Hf3NbC4 (hafnium niobium carbide) in R-3m, #166 was studied in r2SCAN meta-GGA, where its shear modulus equals 206 GPa and its Young's modulus equals 489 GPa. Within r²SCAN+rVV10, HfGe2 in P6222 is found to have a net moment of 0.00 μB/atom. Within r2SCAN meta-GGA, BaPb2O3 (barium lead oxide) in P-3, #147 is found to have a density-of-states mass of the electrons of 5.02 mₑ, a density-of-states mass of the holes of 3.90 mₑ, a mean hole mass in r2SCAN of 2.31 mₑ, an electrons' least distance to the next band, among the states near their edge of 0.22 eV, an electron mass in the lightest direction of 1.63 mₑ and an electron mass in the heaviest direction of 3.61 mₑ. Within DFT-LDA, Zr30BeIn4CBi18 in P31m, #157 is found to have a net moment of 0.00 μB/atom.